Calculated properties

According to hybrid DFT (HSE06), the (110) surface of Hf3P in I-4 (15.0 Å film) has a computed electronic band gap of 0.00 eV.
According to hybrid DFT (HSE06), an InSn$_2$(001) slab in I4/mmm (14.7 Å thin film) has a computed electronic band gap of 0.00 eV.
According to DFT (PBEsol), As$_4$Au$_2$La$_3$ in C2/m has a computed electronic band gap of 0.00 eV.
At the hybrid DFT (HSE06) level, a LaO$_4$Sb(001) slab in C2/c (8.2 Å thin film) shows a computed electronic band gap of 3.80 eV.
At the hybrid DFT (HSE06) level, Ag$_2$CaIn in Fm$\bar{3}$m shows a computed electronic band gap of 0.00 eV.
At the HISS level, a CaMg$_2$Rh(010) slab in Pnma (7.8 Å thin film) shows a computed electronic band gap of 0.00 eV.
At the MS1 level, AuCrPd$_3$ in C2/c (remark: not the ground state) shows a computed electronic band gap of 0.00 eV.
According to hybrid DFT (HSE06), a NiPd$_5$(10$\bar{1}$0) slab in R32 (8.1 Å thin film) has a computed electronic band gap of 0.00 eV.
According to HISS, a (11-20) film of PbTe (about 11 Å thick, with Ge for the outermost Pb) has a computed electronic band gap of 0.44 eV.
At the hybrid DFT (HSE06) level, AgNi$_4$PtRh$_3$ in Cm (remark: doubtful: the cell isn't fully relaxed) shows a computed electronic band gap of 0.00 eV.
At the HSE12 level, a Ba$_2$O$_8$Sn$_3$(110) slab in C2/m (5.7 Å thin film) shows a computed electronic band gap of 4.03 eV.
At the HSE12s level, C$_2$Sr in C2/m shows a computed electronic band gap of 3.78 eV.